HSE06+D3 predicts that a sheet of Hf2ZrTiSe8 (P2/m) (2 layers) has a calculated band gap of 0.81 eV.
HSE06 gives In substituting for Al in AlCa2Rh3 (R-3m, #166) (1/4 substitution) a density of states within about 0.4 eV of the Fermi level of 0.392 states/eV per atom.
PET-OMAD-S (machine-learned potential) predicts that the (010) MoNTa surface (Cm, #8) (film 5.9 angstroms in thickness) (remark: doubtful: the cells may differ in a second way, such as a distortion that only some of them made, so their differences needn't come from the stated change) has a surface energy of 2.91 J/m².
PBEsol predicts that a neutral Sb-on-Al antisite defect (site 7 of 7) in Al7As2Sb5 (P1, #1) (cell size N_atoms = 42) (remark: doubtful) has a net spin moment of the cell of 0.219 μB and a largest spin moment on one atom of 0.031 μB.
HSE06 predicts that the (010) GaIn2Mg3 surface (Cmmm, #65) (film 13.6 angstroms in thickness) has a calculated band gap of 0.00 eV.
r²SCAN predicts that In2Pt3 (P6_3/mmc, #194) has a density of states within about 0.4 eV of the Fermi level of 0.215 states/eV per atom.
LDA predicts that MoPd5 (Cmmm, #65) has a density of states within about 0.2 eV of the Fermi level of 0.883 states/eV per atom.
PBEsol predicts that the (100) In2Te surface (Cmcm, #63) (film 4.3 angstroms in thickness) has a surface energy of 0.35 J/m².